Computed values

Calculations on In₆TaVO₈ (space group Pmm2) with DFT-PBEsol (remark: doubtful: the cell and its end members may not have kept one structure) yield a ΔH_mix relative to In₃VO₄ (Imm2) and In₃TaO₄ (Imm2) of 5.922 meV per atom.

Calculations on Bi incorporated on the Pt sublattice (Bi_Pt) in CuPtF₆ (space group R-3) (1 in 4) with DFT-r2SCAN yield an a-axis lattice constant of 4.966 Å, a c-axis length of 14.15 Å, an average distance from the impurity site to the 6 nearest atoms of 2.246 Å and a per-atom volume change ΔV/V_0 of 3.868 %.